Computed values

1. amorphous InGaZnO₄ with a low mass density of 5.24 g cm⁻³, Ga atom (bonded to 4 O; 3.24 Å from the defect) at an O vacancy holding one H (charge +1; as H on metal; the missing O was bonded to 1 In and 2 Zn; nearest metals Zn at 1.8 Å, In at 2.2 Å, Zn at 2.9 Å, Ga at 3.1 Å and Ga at 3.2 Å): LAK on r²SCAN geometries (remark: such values missed their lab check; a learned potential made the glass) ⁷¹Ga C_Q -13.2 MHz